Computed values

ScGa2AlSb4 (space group C2/m, No. 12) / r2SCAN meta-GGA / density of states within about 0.2 eV of the Fermi energy 0.434 states/eV per atom
Pb2SnSiAs4 (space group I-4, No. 82), in the Cd2SnSiAs4 lattice / DFT (PBEsol) / density of states within about 0.2 eV of the Fermi energy 0.335 states/eV per atom
WSe4 (space group P4/mcc) / SCAN (remark: doubtful: it includes the strain energy of another functional's geometry) / enthalpy of formation -0.1 eV atom⁻¹
Sc2As (space group P4/nmm) / r2SCAN meta-GGA / room-temperature resistivity 43 μΩ-cm
PdAg3N (space group Pm-3m, No. 221) / r²SCAN+rVV10 / volume 15 Å^3/atom
CaScAu2Ga2 (space group P-3m1, No. 164), in the SrScAu2Ga2 lattice / DFT (PBEsol) / frequency of the lowest Γ-point optical mode (negative values denote imaginary frequencies) 59.49 cm^-1
Al4NP3 (space group Amm2, No. 38) / DFT (PBEsol) / G_Hill 49.98 GPa / polycrystalline Young's modulus (Hill) 128.1 GPa / ν_H 0.281 / calculated Vickers hardness (empirical relation) 7.548 GPa / isotropic aggregate V_P 8.024 km/s / shear sound speed (polycrystalline) 4.427 km/s
In2Ga2N3As (space group P3m1, No. 156) / DFT (PBEsol) / frequency of the lowest Γ-point optical mode (negative values denote imaginary frequencies) 46.76 cm^-1
Cd2HgSeTe2 (space group P1, No. 1) / DFT (PBEsol) (remark: doubtful: it relaxed to a cell whose proportions differ from the given one's by over 8%) / volume 32 Å^3/atom
KRhSe2 (space group R-3m, No. 166) / DFT (PBEsol) (remark: without LO-TO splitting) / ω_max(Γ) 235 cm^-1
Ta10MoW (space group C2/m) / HSE06 hybrid DFT / enthalpy of formation 0.0 eV atom⁻¹
Cd3Ga2 (space group P-3m1, No. 164), in the Ag3Ga2 lattice / HSE06 hybrid DFT / calculated E_g 0.0 eV
TiZrIn (space group P63/mmc, No. 194) / DFT (PBEsol) (remark: without LO-TO splitting) / ω_max(Γ) 236 cm^-1
Ru4Al3In9 (space group P1, No. 1), (001) biaxial strain, ε_∥ = +2.4%, ε_⊥ = 0 / TPSSh / calculated E_g^dir 0.911 eV
VWRhPt (space group Pmmm, No. 47) / r2SCAN meta-GGA (remark: without LO-TO splitting) / ω_max(Γ) 236 cm^-1
LaPO4 (space group I41/a, No. 88), in the LaAsO4 lattice / r²SCAN+D3(BJ)-ATM / frequency of the lowest Γ-point optical mode (negative values denote imaginary frequencies) 91.30 cm^-1 / mean electronic dielectric constant ε_∞ 3.491 / orientationally averaged refractive index in the long-wavelength limit 1.868 / signed birefringence (n_ε − n_ω) 0.002; vs experiment: unstrained LaPO4 (monazite, P21/c): refractive index 1.787 (at 589 nm, middle principal value)